Calculated properties

1. ordered BaSi0.5Ge0.5Se3 [No. 5]: HSE06 calculated energy band gap 2.4 eV
2. Ge3S5Se [No. 8], biaxially strained by +2% in the (001) plane: r²SCAN+rVV10 lowest optical phonon frequency at Γ (imaginary shown as negative) 76.28 cm^-1
3. ordered Mg0.5Zn0.5S0.75Te0.25 [No. 38], P = 4 GPa: AM05 calculated min. direct gap 1.143 eV
4. RhAu2Zn4 intermetallic [No. 139]: PET-OMat-S (machine-learned potential) (remark: without LO-TO splitting) top zone-centre optical mode 213 cm^-1
5. cesium lanthanum molybdenum oxide (CsLaMo2O8) [No. 164]: PBE0 calculated energy band gap 6.4 eV
6. hafnium molybdenum nitride (HfMoN2) [No. 51]: PET-OMAD-S (machine-learned potential) (remark: without LO-TO splitting) top zone-centre optical mode 655 cm^-1
7. MoIrZn intermetallic [No. 99]: HSE06 elastic stiffness c33 232.8 GPa, elastic stiffness c44 144.2 GPa, Poisson's ratio from the Hill-averaged bulk and shear moduli 0.241, longitudinal sound speed in the polycrystalline material 5.218 km s⁻¹, polycrystalline transverse sound velocity 3.047 km s⁻¹, Debye temperature from elastic constants 413.6 K
8. BaAg2Pb2 [I4/mmm]: r²SCAN-L volume 30 Å³ per atom
9. TaZnPtNi intermetallic [No. 119]: PBEsol+DMFT calculated energy band gap 0.0 eV
10. B4PAsSb2 [No. 38], biaxially strained by +1.5% in the (010) plane, cell otherwise fixed: r²SCAN energy relative to the unstrained structure 6.812 meV per atom, average of the two in-plane principal stresses (tension taken as positive) 4.698 GPa
11. potassium nickel chloride (K2NiCl4) [No. 123]: GGA-PBEsol elastic stiffness c44 8.34 GPa, Poisson's ratio from the Hill-averaged bulk and shear moduli 0.248, longitudinal sound speed in the polycrystalline material 3.358 km s⁻¹, polycrystalline transverse sound velocity 1.943 km s⁻¹, Debye temperature from elastic constants 211.9 K
12. SrCuZn2Ga [Imm2]: HSE06 bulk modulus B 53 GPa